Calculated properties

Task: estimate the r2SCAN+rVV10 result for an O atom (bonded to O and Si of the surface) of adsorbed atomic O on α-quartz SiO2(0001) with 9.7 geminal silanols per nm² (coverage 0.70 per nm²) (remark: at best metastable, as a reacted form is lower; a bond of the surface opens).
Answer: length of the O–O bond to the surface 1.49 Å, O–Si bond length to the surface 1.67 Å and height h above the top non-H atom of the adsorbate-free slab -0.8 Å